Simulation summary

Within r2SCAN ΔSCF on r2SCAN+rVV10 geometries, a surface Ta atom (bonded to 5 N, and to 2 C of the adsorbate; 0.7 Å below the adsorbate-free surface's top heavy atom) beside intact adsorbed CoCp2 on bare cubic TaN(100), distorted (coverage 0.65 per nm²) (remark: its lab check passed, but had no case like this; the thin slab distorts; the surface is metastable, as it has a lower form; partly dissociated, with a bond stretched by over 18%; the slab is probably too thin, so it may be 0.4 eV off) is found to have a Ta 4f7/2 binding energy shift relative to the substrate peak of -0.08 eV, an initial-state Ta 4f7/2 chemical shift referenced to the substrate signal of -0.16 eV and a final-state term of ΔEB(Ta 4f7/2) relative to the substrate peak of 0.08 eV.